According to rVV10, ZrTiNb4Cd2 (P-4m2) (1 + 1 superlattice) (remark: doubtful: it includes the strain energy of another functional's geometry) has a formation energy of 0.15 eV per atom.
At the PBEsol level, Nb3Co (Pm-3n, #223) shows a formation energy of -0.07 eV per atom.
According to r2SCAN, Sr2MnZnO2SeS (P3m1, #156) (1/1 SL) has a formation energy of -2.09 eV per atom.
According to LDA, LaYAu2O4 (P-3m1) (1 + 1 superlattice) (remark: doubtful: it includes the strain energy of another functional's geometry) has a formation energy of -2.36 eV per atom.
According to HSE06, 1T-lithium titanium disulfide (P-3m1, #164) has a formation energy of -1.56 eV per atom.
At the HSE06 level, MgIr2Sn2 (Pmmn, #59) (remark: doubtful: it includes the strain energy of another functional's geometry) shows a formation energy of -0.47 eV per atom.
At the PBEsol level, orthorhombic indium orthovanadate shows a formation energy of -2.12 eV per atom.
At the WC level, TaPtSe3Te (P3m1) (remark: doubtful: it includes the strain energy of another functional's geometry) shows a formation energy of -0.46 eV per atom.